Simulation summary

Crystal, Space group, Method, Remark, Formation energy [eV per atom]
Sr2PbSe3, "P-3m1, No. 164", r2SCAN meta-GGA, -, -1.80
CrB4, Pnnm, SCAN+rVV10, -, -0.24
Mg5VO6, "C2/m, No. 12", HSE06 hybrid DFT, -, -2.74
Ag8B3C, "Pm-3m, No. 221", PET-OMAD-S (machine-learned potential), -, 0.90
ordered CsK0.5Rb0.5Se0.25S0.75, "Fmm2, No. 42", r²SCAN+rVV10+SOC, doubtful: it includes the strain energy of another functional's geometry, -1.26
Zr2PtNiGe2, R3m, DFT (PBEsol), -, -0.92
CaInGe, "P3m1, No. 156", BEEF-vdW, -, -0.35
WZr4TiN6, P4mm, OFR2, doubtful: it includes the strain energy of another functional's geometry, -1.62
IrPdMg2, "Fm-3m, No. 225", HSE06 hybrid DFT, doubtful: it includes the strain energy of another functional's geometry, -0.61
Cs2K2CdP2, "R-3m, No. 166", optB88-vdW, -, -0.52
CuAu2AsTe4, "I-42m, No. 121", r2SCAN meta-GGA, -, 0.01
ScCuAl2, "P4/mmm, No. 123", PET-OMat-S (machine-learned potential), -, -0.35
BaSr3Li3AgAs4, Cm, PET-MAD-S 1.6 (machine-learned potential), -, -1.15
Cu2AgVTe4, "P-42m, No. 111", SCAN, -, -0.25
CaSnO3, "C2/m, No. 12", rVV10, -, -2.36
Li2BaSe2, "P-3m1, No. 164", r2SCAN meta-GGA, -, -1.79